First-principles data

PBEsol ΔSCF on r²SCAN+rVV10 geometries predicts that a C atom (bonded to H and 2 N; C-N 1.33 to 1.35 Å) of intact adsorbed 1,2,4-triazole on pristine cobalt (0001) substrate (adsorbate coverage of 1.19 per nm²) (remark: not checked against measurements) has a core-level C 1s binding-energy shift (relative to C bonded to H and 2 N in gaseous triazole, 1.32 and 1.36 Å from its heavy neighbours, after adding the adsorbate-free surface's work function) of -1.28 eV. HSE06 ΔSCF on r²SCAN+rVV10 geometries gives an N atom (bonded to 2 C and Si, and to Ga of the surface) of intact adsorbed SiH3(NiPr2) on bare GaN(10-10) surface (adsorbate coverage of 1.01 per nm²) (remark: not checked against measurements; at best metastable, as a reacted form is lower) a N 1s core-level shift (CLS) referenced to N coordinated by 2 C and Si in gas-phase SiH3(NiPr2) of 0.96 eV.